DFT-r2SCAN predicts that Y2Pd4InAl (space group P-3m1, trigonal) has a dip position in the reflection spectrum of 500 nm and a reflectance at the local minimum of the reflection spectrum of 34 %.